Q: What does r2SCAN+rVV10 give for free-standing porous graphene (ten atoms of two edge-sharing hexagons removed, all 8 rim atoms singly H-terminated) with one H2 molecule on it (at the top of the permeation barrier)?
A: The COM distance from the sheet midplane is 0.02 angstrom, the COM-to-defect-center distance projected onto the sheet plane is 0.01 angstrom, the tilt angle θ between the molecular axis and the 2D sheet's normal is 37 °, the q_Bader(molecule) is 0.00 e, the shortest distance from the molecule's H to the sheet's H is 2.23 angstrom and the H-H bond distance in the molecule is 0.743 angstrom.